Simulation summary

When an interstitial O2 molecule in amorphous InGaZnO4 of low density (4.75 g/cm³) (at a site beside a void where it rests at charge 0 as a triplet O2 molecule, with O bonded to no metal, and O bonded to no metal) is calculated with DFT-r2SCAN (remark: a learned potential made the glass; not checked against measurements, and a related check on crystals missed; one site in one model; in a larger cell the conduction band may take its electrons; includes a lasting rearrangement of the glass), the transition level below conduction band (0/-2) is 0.04 eV and the transition level below conduction band (-1/-2) is -0.33 eV.